Within DFT-r2SCAN, orthorhombic ZnHg$_2$S$_3$ [#36] (at 300 K) is found to have a κ$_{lat}$ (a axis) of 0.62 W m⁻¹ K⁻¹, a κ$_L$ along b of 0.67 W m⁻¹ K⁻¹ and a c-axis lattice thermal conductivity of 0.99 W m⁻¹ K⁻¹.